| crystal | symmetry | system | functional | remark | result |
|---|---|---|---|---|---|
| one Ta atom on free-standing monolayer 1T-TiS2 with two S vacancies, one in each face and as close as they can be | - | where it lands | r²SCAN+rVV10 | - | net atomic charge of Ta from Bader analysis 1.09 e; shortest Ta-S distance 2.32 Å; shortest Ta-Ti distance 2.60 Å |
| Mo(NH2)(HF)F2 adsorbed on Mo/N-terminated β-Mo2N(001) | - | - | RPBE//rev-vdW-DF2 | the same calculation in rev-vdW-DF2 missed its lab check; some starts fell apart, so it may be short-lived | formation energy (reference phases: Mo(s), HF(g), NH3(g), H2(g)) -2.08 eV |
| O-deficient, Yb-doped monoclinic ZrO2 (P21/c), 6.25% of cation sites holding Yb and 1.56% of O sites empty for charge neutrality | - | cell and ions relaxed to zero stress, single Zr30Yb2O63 SQS cell | DFT (LDA) | - | mean static dielectric constant at fixed strain 19.1; smallest eigenvalue of the static εr tensor at zero strain change 15.8; intermediate principal static κ at fixed strain 19.8; largest eigenvalue of the static dielectric tensor at fixed strain 21.5 |
| Ru (ruthenium) | - | substitutional Cr dopant (CrRu) | DFT (r2SCAN) | the same calculation in PBEsol missed its lab check | Ω_rel -0.9 Å3; formation energy sensitivity to equibiaxial tensile strain in the (001) plane, ∂E_form/∂ε 36 meV/%; formation energy change per unit tensile strain under [100] uniaxial stress 13 meV/% |
| La2Si2O7 glass | - | reaction La-O + H2O → La-OH + H-O of one molecule with one La-O bond, at one representative 2.43 Å La–O bond, attacked La coordinated by 8 O, leaving O by 1 Si and 2 La at 108° and 157° to that bond | r²SCAN+rVV10 | this method missed its lab check on reaction energies; a learned potential made the glass; other bonds change too; the search is unsure in glasses with a metal | energy change on reaction, starting from the free gas and the gas-free glass (negative when favoured) -0.38 eV |
| alpha-cristobalite SiO2 (101) surface, single silanol coverage 4.9 /nm² | - | reaction O-MoCl4* + NH3 → O-MoCl3(NH2)* + HCl (co-reactant's ligand exchange; following O-H* + MoCl5 → O-MoCl4* + HCl; the grafted Mo is bonded to one O of the surface), 1.63 nm² supercell | rev-vdW-DF2//r²SCAN+rVV10 | r2SCAN+rVV10 missed its lab check on barriers | forward reaction barrier from the adsorbed state 1.45 eV; energy of the transition state above the separated reactants 0.07 eV; Ea,rev (from adsorbed products) 0.18 eV; overall barrier height, largest energy difference between any state and a later, higher one, counting desorption 1.76 eV |
| Rh(111) with adsorbed NBN | - | - | RPBE//rev-vdW-DF2 | the same calculation in rev-vdW-DF2 missed its lab check | E_f [NH3(g)/BH3(g)/H2(g) reference] 1.04 eV |
| bare W(110) | - | ordered monolayer of the thiol C7H8S (R-SH → RS* + ½ H2, R = benzyl), 4.72 molecules per nm², 2 per cell | optB88-vdW on rev-vdW-DF2 geometries | this kind of calculation missed its lab check; such changes were mostly too negative; noisy by about 0.05 eV | change in work function after coating (Δφ) -1.55 eV |
| orthorhombic Li7Ge2 | Cmmm, no. 65 | r2SCAN-relaxed structure, c < a < b | DFT (PBEsol) | - | Sharvin conductance per unit area through the (111) plane 0.211 ×10¹⁵ S/m² |
| the reaction Co(tmeda)Cl2* + AlCl2* → Co(tmeda)Cl* + AlCl3* on Al/Co-terminated CoAl(110) | - | tmeda: tetramethylethylenediamine | r²SCAN+rVV10//rev-vdW-DF2 | this method puts whole depositions too far uphill; the energy of spin polarization is rev-vdW-DF2's; the slab's lower magnetic state isn't used | ΔE_rxn (species adsorbed separately) -0.50 eV |
| dissociation step *Mo(PF3)4 → *Mo(PF3)3 + *PF3 on the (110) facet of Mo | - | - | RPBE//rev-vdW-DF2 | this method puts whole depositions too far uphill | ΔE_rxn (species adsorbed separately) -0.78 eV |
| SiF3I* → SiF3* + I* on the Si-terminated tetragonal MoSi2(112) surface | - | - | optB88-vdW//rev-vdW-DF2 | not checked against measurements | ΔE_rxn (species adsorbed separately) -1.41 eV |
| amorphous HfO2 surface with an OH density of 6.7 nm⁻² | - | reaction O-H* + HfCl4 → O-HfCl3* + HCl at a full inhibitor layer of benzenethiol (bound by PhSH + OH* → C6H5S* + H2O; 4.2 per nm²), less one molecule per cell,, surface cell area 1.19 nm² | r²SCAN+rVV10 | not checked against measurements; one patch of a glass that a learned potential made | net reaction energy with reactants and products at infinite separation 0.58 eV |
| AlN (aluminum nitride) | - | B-for-Al substitution (BAl), charge state 0, defect concentration 1×10²⁰ cm⁻³, orientational average | PBEsol (partly with r²SCAN force constants) + T-matrix and Boltzmann transport | the same calculation in r2SCAN missed its lab check | LTC at 300 K with the defect modelled solely by its mass difference ΔM 269 W m-1 K-1; κL (300 K, defect IFC perturbation only) 243 W m-1 K-1 |
| cubic Ir (iridium) | Fm-3m, no. 225 | unsupported 2.22-nm-thick nanosheet with (111) faces, made, 10 monolayers, 300 K, transport along [10-1] | DFT (r2SCAN) | not checked against measurements | ballistic-limit G/W 51.9 G₀/nm; area-specific ballistic conductance G_bal/A 1.81 ×10¹⁵ S/m²; specific ballistic conductance (G/A) divided by its bulk value 0.901; (σ/τ)/(σ/τ)_bulk at equal constant τ 0.736 |
| Ir_n cluster (n = 3) adsorbed on a 1T-phase PtSe2 monolayer | - | - | r²SCAN+rVV10 | this method missed its lab check; reactions weren't searched for, so a lower one may exist | ΔE (surface-bond-breaking vs lowest-energy intact configuration) -3.83 eV |
| gas-phase dissociative ionization e⁻ + MoMeF3 → MoF3⁺ + CH3 + 2 e⁻ | - | - | r²SCAN-D4//ωB97X-D3(BJ) | not checked against measurements | reaction threshold energy from thermochemistry at 0 K 11.58 eV |
| aqueous [Pd(C2O4)(H2O)2] | - | square planar, singlet, ligand bound by 2 carboxyl O; ligand, in any protonation state: oxalate | B3LYP-D4/C-PCM with no outer waters | - | harmonic frequency of the highest-energy normal mode 3783 cm⁻¹ |
| layered hexagonal (held flat) Al0.67Sc0.33N with Ge on 18.8% of the cation sites and compensating vacancies on 6.25% of the cation sites | - | stress-free, one quasi-random Al20Sc16Ge9N48 cell | HSE06 on r²SCAN+rVV10 geometries | not checked against measurements | energy relative to the wurtzite phase 120.8 meV per formula unit |
| the gas-phase oxidative addition Pt(CH3)2(cod) + HI → PtH(CH3)2(cod)I | - | cod: 1,5-cyclooctadiene | PBE0-D3(BJ)//ωB97X-D3(BJ) | the same calculation in ωB97M-V missed its lab check on transition metals' reaction enthalpies; a species has a lower, rearranged form; the path may end in a higher isomer of the product | heat of reaction ΔH at 298 K -38.6 kJ mol⁻¹ |
| supported Au_4 cluster on bare MgO(100) | - | unreacted adsorbed state | HSE06+D3(BJ)//r²SCAN+rVV10 | the same calculation in r2SCAN+rVV10 missed its lab check; the flat form isn't level | energy of the heaped or upright form less the flat-lying form -0.47 eV |
| β-silicon nitride | - | Zn-for-Si substitution (ZnSi), overall spin moment 1 μB when the defect charge is +1, 2 μB when it is 0 | hybrid DFT (HSE06) | the spin is unsure; a lower electronic state was found; from an extrapolated curve; such values missed their lab check | Franck–Condon relaxation energy in charge state +1 after a vertical transition from charge state 0 2.96 eV |
| aqueous-phase [GeF3(OH)(H2O)2] | - | octahedral structure, 2S + 1 = 1 | ωB97M-V/SMD//B3LYP-D4 with no outer waters | - | E_HOMO -11.411 eV; lowest unoccupied MO energy (orbital may be spatially diffuse) 0.455 eV; solvation free energy (continuum model) -176.3 kJ mol⁻¹; molecular electric dipole moment 14.23 D |
| gas-phase reaction CH3CH2CCH → CH3CHCCH + H | - | - | PBE0-D3(BJ) | not checked against measurements | ΔH_rxn at 298 K 346.4 kJ mol⁻¹; ΔrS(298 K, 1 bar) 126 J/(mol K) |